DFT results

Be at the In position (Be_In) in rhombohedral ZnInGaO4 [R3m, #160] (ordered model, q = -1, Be relaxed off-site, without phonon–carrier scattering, n_def = 1×10²⁰ cm⁻³) was studied in r²SCAN + T-matrix and Boltzmann transport (remark: this method missed its lab check on dopants that give free carriers; the defect's scattering is probably a little low; the real, disordered material conducts heat much less well), where its κ_L ∥ c at 300 K equals 15.4 W/m-K.